1. InScYN3 (#107): GW (G0W0@PBE) theoretical Eg^dir 1.456 eV
2. SiO2 (#33), uniaxially strained by +1.2% along [001]: PBE+D3(BJ) theoretical band gap 5.7 eV; vs experiment: unstrained SiO2 (amorphous, fused silica): band gap 9.0 eV (298 K)
3. GaIn3N4 (#160): DFT-r2SCAN crystallographic density Dx 6.687 g/cc, average distance from each atom to its closest neighbor 2.078 Å, unit-cell parameter a 3.451 Å, cell length c 33.97 Å, mean bond length between the N site and its 4 nearest neighbours 2.118 Å
4. Sn3ZnO4 (#99): rev-vdW-DF2 hole eff. mass (directional harmonic avg.) 0.918 mₑ
5. TiSiO4 (#65), biaxially strained by +1.6% in the (010) plane: PET-OMat-S (machine-learned potential) cell volume per atom 10 A^3/atom
6. Ni2Na2CS (#99), biaxially strained by -1% in the (001) plane: DFT-PBEsol cell volume per atom 17 A^3/atom
7. GeBiSb3Te7 (#156): DFT (LDA) bulk modulus 44 GPa
8. B2NP (#8): DFT-PBE formation energy from the elements -0.3 eV per atom